Calculated properties

ZrTi2GeO8 (space group Cmmm) by GGA-PBEsol → theoretical band gap 1.9 eV
Mg2LaTaO6 (space group R-3) by CAM-B3LYP → theoretical band gap 9.1 eV
Ba2SrAs2 (space group P-3m1), +0.75% biaxial strain parallel to (0001) by MGGAC → theoretical band gap 0.9 eV
V2MoAl (space group Immm) by HISS (remark: doubtful: it relaxed to a cell whose proportions differ from the given one's by over 8%) → theoretical band gap 0.0 eV